Calculated properties

[HSE06] α-alumina (space group R-3c), Re dopant on an Al site, net spin 3 μB at charge +1 and 2 μB at charge 0: mass-weighted displacement ΔQ between charge states +1 and 0 = 0.97 amu^½ Å, largest single-atom relaxation between charge states +1 and 0 = 0.08 Å
[DD-PBE0 on HSE06 geometries] rutile germanium dioxide, Zn dopant on a Ge site, charge 0, spin 1, about Cs symmetry, nucleus: O with 2 Ge at 1.83 Å and 1 Zn at 1.98 Å, 2.81 Å from the atom with the most spin, mean of 2 alike: isotropic hyperfine interaction with the oxygen-17 nucleus = -9.42 MHz, ¹⁷O dipolar hyperfine coupling T (A∥ = a_iso + 2T) = -5.47 MHz, C_Q(¹⁷O) = 7.65 MHz, local spin population from Voronoi analysis = 0.068 electrons
[harmonic transition-state theory on RPBE//rev-vdW-DF2] Si2H6* dissociation to 2 SiH3* on Mo(321) pre-covered with 10.8 F atoms/nm², 1.11 nm² cell (remark: an adsorbate has partly split; an adsorbed state may be short-lived; it may split as it lands; the layer rearranges into a higher form than its reference, and a lower one may exist; the barrier may be too low, as DFT didn't follow the whole path; the reactant is unbound in this method, so this means little): log₁₀ of the forward rate constant k_f (s⁻¹) at 200 °C = 4.8, log₁₀ of the forward rate constant k_f (s⁻¹) at 300 °C = 6.3, log₁₀ of the forward rate constant k_f (s⁻¹) at 400 °C = 7.3
[r2SCAN+rVV10] glassy Zn2SiO4, reaction Si-O + CH3OH → Si-OCH3 + H-O of one molecule with one Si-O bond, at one 1.66 Å bond picked for a low transition state and for a low product, with the attacked Si bonded to 4 O, and the leaving O to 1 Si and 2 Zn at angles of 125° and 130° to the bond, before the molecule comes (remark: a learned potential made the glass): Bader effective charge of the Si being attacked = 3.22 e, q_Bader(leaving O) = -1.47 e
[DD-r2SCAN] silicon-I, Zn at a substitutional site adjacent to interstitial F, net spin 1 μB at charge 0 and 0 μB at charge -1 (remark: such values missed their lab check): Franck–Condon shift d_FC in charge state 0, from the geometry of charge state -1 = 0.14 eV, Huang-Rhys parameter for charge state 0, from the relaxed geometry of charge state -1 = 6.7, ħω_eff, charge state q = 0, along the 0/-1 configuration coordinate = 21 meV, Franck–Condon shift d_FC in charge state -1, from the geometry of charge state 0 = 0.18 eV, Huang-Rhys parameter for charge state -1, from the relaxed geometry of charge state 0 = 7.1, ħω_eff, charge state q = -1, along the 0/-1 configuration coordinate = 25 meV
[rev-vdW-DF2] 4H-SiC(0001), with one OH on each top Si atom, ordered monolayer of the aminosilane C10H16F9NSi (O-H* + R-SiMe2(NMe2) → O-SiMe2R* + HNMe2, R = 1H,1H,2H,2H-perfluorohexyl), 2.44 molecules per nm², 1 per cell (remark: on the hexagonally stacked one of this polytype's two terraces): number of tail bonds in the gauche conformation = 0 per cell, number of adsorbate–surface bonds averaged over the molecules = 1 per molecule, bond length between the molecule's anchoring Si atom and the substrate O = 1.68 Å
[r2SCAN on r2SCAN+rVV10 geometries] α-cristobalite SiO2(101) surface with 4.9 single silanol groups per nm², surface O atom (bonded to H and Si, and to Mn of the adsorbate; level with the adsorbate-free surface's top heavy atom) beside the adsorbed product of the step O-H* + Mn(EtCp)2 → O-Mn(EtCp)* + EtCpH, coverage 0.61 per nm² (remark: the product may have lower forms): O Bader charge (ground state) = -1.46 e, QTAIM charge of O in the presence of the core hole, including the hole's charge = -0.90 e
[rev-vdW-DF2] an antiparallel bilayer of MoS2 sliding from AbA BaB to AbA CbC stacking, sites lettered from the bottom, anions in capitals (remark: not checked against measurements; this method probably binds layers somewhat too strongly): interlayer E_bind for AbA BaB stacking = 22.61 meV/Å², activation energy for sliding away from AbA BaB stacking = 22.66 meV per unit cell, sliding barrier per area (initial stacking AbA BaB) = 2.616 meV/Å², lateral sliding barrier from the AbA CbC-stacked structure = 6.10 meV per unit cell
[HSE06] m-hafnium oxide, Ba dopant on a Hf site adjacent to interstitial Li, charge 0, spin 1/2, about C1 symmetry, nucleus: Hf with 7 O at 2.02 to 2.22 Å, 2.17 Å from the atom with the most spin (remark: this charge is never the stable one): local spin population from Voronoi analysis = -0.006 electrons, integrated p spin density inside the atomic PAW sphere = -0.001 electrons, N_d↑ − N_d↓ in the atom's PAW sphere = -0.005 electrons
[PBE0-D4//rev-vdW-DF2] gaseous VC12H28O4 in the saturated vapor over solid V2(OiPr)8, molecular crystal, space group P-1, 1 formula unit per primitive cell (remark: the same calculation in rev-vdW-DF2 missed its lab check on differences between like compounds; melting and decomposition are ignored; this method overstates metal-organics' vapor pressures, on average over tenfold): vapour-phase mole fraction at the temperature where the vapour pressure reaches 1 Torr = 1
[HSE06] amorphous InGaZnO4 containing an H_i defect, 168-atom sample no. 5, Fermi level at the conduction band minimum, against ½H2 (remark: a learned potential made the glass; not checked against measurements): minimum E_form over sites (q = -1, non-hydride structures omitted at q = -1) = 0.47 eV
[rev-vdW-DF2] elementary step Si3H8* → SiH3SiH2SiH2* + H* on tetragonal MoSi2(112) (Si termination) with PF3 pre-adsorbed at 4.0 per nm², 1.24 nm² cell (remark: this method missed its lab check on clean surfaces' barriers; the surface itself rearranges; the layer rearranges into a lower form than its reference; an adsorbed state may be short-lived; the layer has a lower arrangement that the search missed; counts from the reactant's rearranged layer; the top may be too high, as its layer is in a higher form than the reactant's; the search may have missed a lower arrangement of the layer): E_a from the adsorbed reactant = 0.42 eV
[PBEsol on r2SCAN+rVV10 geometries] perovskite BaTiO3 with 1 La for Ba and 1 Li for Ba in 8 formula units, lowest arrangement found, stress-free, space group P4mm, pseudocubic axes a ≤ b ≤ c (remark: not checked against measurements): mean La Born charge Z* parallel to a = 4.20 e, average Z*_bb(La) = 4.20 e, average c-axis Born charge of lanthanum = 4.18 e, mean Ti Born charge Z* parallel to a = 6.92 e, average Z*_bb(Ti) = 6.92 e, average c-axis Born charge of titanium = 5.51 e
[r2SCAN] extra Rh atom in organosilicate glass (SiCOH) with one methyl group to three Si, charge +2, Fermi level at mid-gap, mean over cells' lowest sites (remark: not checked against measurements; the glass is a bond-switching model): insertion energy relative to bulk Rh = 6.52 eV, solution energy relative to an isolated Rh atom = 1.11 eV
[DD-r2SCAN] c-boron nitride, Si dopant on a B site, net spin 1 μB at charge 0 and 0 μB at charge -1 (remark: one charge is never the lowest (negative U); such values missed their lab check): vertical photoionisation energy for electron release from charge state -1 = 3.82 eV, vertical optical emission energy, defect to valence band, charge -1 before capture = 2.86 eV
[r2SCAN] Al3Ni2 (space group P-3m1), Cl(i) diffusion (remark: not checked against measurements; the lowest interstitial has a host atom off its site, which may take a high barrier to reach; in the undisturbed crystal it would dissolve less, bind to vacancies much more strongly and perhaps move faster; the barrier for three-dimensional diffusion is at rougher settings; one hop wasn't confirmed by a DFT saddle, so a barrier may be higher; reaching this path from the most stable site may cost more): migration barrier for 3D diffusion without ZPE correction = 3.34 eV, migration energy for three-dimensional diffusion including zero-point energy = 3.33 eV
[ωB97M-V/SMD//B3LYP-D4 with no outer waters] aqueous [Al(C3H2O4)3]³⁻, octahedral, singlet, ligand bound by 6 carboxyl O; ligand, in any protonation state: malonate: intrinsic atomic orbital (IAO) charge of the Al atom = 1.36 e, mean intrinsic atomic orbital charge per malonate ligand = -1.45 e
[DD-PBE0 on HSE06 geometries] 2H-aluminum nitride, Sn dopant on an Al site, charge 0, spin 1/2, about Cs symmetry, nucleus: Al with 4 N at 1.88 to 1.89 Å, 3.06 Å from the atom with the most spin, mean of 2 alike (remark: this charge is never the stable one; the isotropic part lacks core polarization): isotropic ²⁷Al HFCC = -8.02 MHz, ²⁷Al anisotropic hyperfine constant b (A∥ = a + 2b) = 0.27 MHz
[HSE06 on r2SCAN geometries] amorphous In-Ga-Zn-O (In:Ga:Zn = 1:4:1), O atom (bonded to 1 In, 2 Ga and 1 Zn; 3.16 Å from the defect) at an O vacancy holding one H (charge +1; as H on metal; the missing O was bonded to 1 In and 2 Ga; nearest metals Ga at 1.8 Å, Ga at 1.9 Å, In at 2.4 Å, Ga at 3.2 Å and Ga at 3.5 Å) (remark: such values missed their lab check; a learned potential made the glass): nuclear quadrupole coupling constant C_Q of ¹⁷O = -4.85 MHz
[r2SCAN] C11b WSi2 with Mo substituted on W sites at the (114)[1-10] symmetric tilt grain boundary, most stable site, one solute atom per 0.82 nm²: nearest Si neighbor distance of the Mo solute = 2.54 Å, nearest W neighbor distance of the Mo solute = 3.09 Å, Bader charge of the Mo solute = 0.22 e, Voronoi cell volume of the Mo solute = 14.1 Å3
[r2SCAN ΔSCF on r2SCAN+rVV10 geometries] bare InAs(110), surface As atom (bonded to 3 In, and to Zn of the adsorbate; 0.3 Å below the adsorbate-free surface's top heavy atom) beside the adsorbed product of the step ZnEt2 → ZnEt* + Et*, coverage 0.64 per nm² (remark: its lab check passed, but had no case like this; the product may have lower forms): As 3d5/2 core-level shift with respect to the substrate line = 0.13 eV, ΔBE_initial(As 3d5/2) vs. substrate peak = -0.07 eV, As 3d5/2 core-level shift from the substrate line (final-state part only) = 0.20 eV
[rev-vdW-DF2] surface reaction Rh(CH2CHCH2)(CO)2_ads → Rh(CH2CHCH2)(CO)_ads + CO_ads on Rh(111) with a H precoverage of 9.9 × 10¹⁴ atoms/cm², 1.01 nm² cell: Rh-O separation at the saddle point for the dissociating bond = 3.01 Å, magnitude of the TS imaginary frequency with the slab atoms held fixed = 29 cm^-1, net Bader charge of the adsorbate at the transition state = -0.22 e, ZPE correction to the forward barrier = -0.02 eV
[collision-limit rate theory on PW6B95-D3(BJ)//ωB97X-D3(BJ)] gas-phase ligand-exchange reaction Sc(C2H5)2Br + Zn(C2H5)2 → Sc(C2H5)3 + Zn(C2H5)Br (remark: not checked against measurements; no saddle was found, and the real rate may be far lower): upper bound on log10(k_∞/cm³ molecule⁻¹ s⁻¹) at 100 °C = -18.8, upper bound on log10(k_∞/cm³ molecule⁻¹ s⁻¹) at 200 °C = -16.7, upper bound on log10(k_∞/cm³ molecule⁻¹ s⁻¹) at 300 °C = -15.4, upper bound on log10(k_∞/cm³ molecule⁻¹ s⁻¹) at 400 °C = -14.4
[PBE0-D3(BJ) on r2SCAN+rVV10 geometries] amorphous La2Si2O7, reaction Si-O + HCl → Si-Cl + H-O of one molecule with one Si-O bond, at one 1.69 Å bond picked as typical, with the attacked Si bonded to 4 O, and the leaving O to 2 Si and 1 La at angles of 90° and 135° to the bond (remark: a learned potential made the glass; the highest of 3 saddles; leaves out any barrier to the bond's final parting): calculated Γ-point band gap of the cell at the transition state = 6.01 eV
[HSE06 on r2SCAN+rVV10 geometries] rock-salt MgO with 2 Sc in place of Mg and 2 Li in place of Mg in a 16 f.u. cell, lowest arrangement found, stress-free, space group C2/m (remark: not checked against measurements): calculated band-gap energy = 6.4 eV
[r2SCAN ΔSCF on r2SCAN+rVV10 geometries] hydroxylated monoclinic ZrO2(-111), with 4.5 bridging OH per nm², N atom (bonded to H, C and Si; accepting an H bond from O) of intact adsorbed SiH2(NHtBu)2, coverage 0.75 per nm² (remark: its lab check passed, but had no case like this; a bond of the surface opens): binding energy E_b of the nitrogen 1s level with respect to the vacuum level of the surface without adsorbates (calibrated to one measured line) = 402.81 eV
[r2SCAN with HSE06 band edges] C-type lanthanum oxide, Hf dopant on a La site, on the 8a site with 6 O neighbours at a mean 2.45 Å (remark: a lower state may be missing; a further charge may be stable; this method missed its lab check): highest thermodynamically stable charge state = 1 e
[rev-vdW-DF2] pristine Ag(111), ordered monolayer of the alkyne C10H18 (R-C≡CH → RCC* + ½ H2, R = octyl), 3.97 molecules per nm², 2 per cell (remark: this kind of calculation missed its lab check; such changes were mostly too negative): work function shift relative to the uncoated surface = -1.37 eV
[PBE0-D3(BJ)//ωB97X-D3(BJ)] the product complex of the gas-phase ligand exchange PtH(CH3)(CO)2 + AlH3 → PtH2(CO)2 + AlH2(CH3), singlet (remark: not checked against measurements): relative enthalpy at 298 K (vs. separated reactants) = -132.2 kJ mol⁻¹
[ωB97M-V/C-PCM//B3LYP-D4 with no outer waters and a literature proton hydration energy] reaction [Cd(C2H3O2)(H2O)6]⁺ ⇌ [Cd(C2H3O2)(OH)(H2O)3] + 2 H2O + H⁺ in aqueous solution, ligand, in any protonation state: acetate (remark: the same calculation in ωB97M-V/SMD missed its lab check): −log₁₀ K_a (T = 25 °C) = 8.1
[r2SCAN+rVV10 on rescaled rev-vdW-DF2 geometries] F incorporated interstitially just under the mixed Al–Ru termination of RuAl(110), the most weakly bound atom of an adsorbed layer of 10.5 F atoms/nm² (8 per cell), with the others left on the surface, most stable site 2.15 to 4.3 Å deep (remark: the same calculation in rev-vdW-DF2 missed its lab check on pure metals; the slab may have a lower magnetic state; metastable, as a structure with a displaced host atom lies over 1 eV lower; reference state: metastable, as a structure with a displaced host atom lies over 1 eV lower): E − E(F on surface) = 3.54 eV
[RPBE ΔSCF on r2SCAN+rVV10 geometries] bare Co(0001), Cl atom (bonded to W, and to 2 Co of the surface; one of 3 alike) of intact adsorbed WCl5, coverage 1.19 per nm² (remark: its lab check passed, but had no case like this): Cl 2p3/2 binding energy (referenced to the Fermi level, calibrated to one measured line) = 199.06 eV